Simulation summary

amorphous SiO2 film surface with an areal OH density of 4.1/nm², SiH2I2 adsorbed, 1.45 nm² cell / HSE06-D3(BJ)//r2SCAN+rVV10 (remark: not checked against measurements; one patch of a glass that a learned potential made; the slab has a lower form) / ΔE_ads for the molecularly adsorbed state (negative = stable): -0.96 eV